DFT results

Within GGA-PBE, BiLiO$_3$ (R-3c, #167) is found to have an average electron effective mass of 0.54 m₀.
Within BLYP, Sr$_2$BaCl$_6$ (P-6, #174) (-3% biaxial strain in the (0001) plane) is found to have an average electron effective mass of 0.57 m₀.
Within GGA-PBE, LaLiTe$_2$O$_8$ (I-4, #82) is found to have an average electron effective mass of 0.49 m₀.
ordered In$_{0.5}$Al$_{0.5}$P (R3m, #160) (+1% biaxial strain in the (0001) plane) was studied in GGA-PBE, where its average electron effective mass equals 0.11 m₀.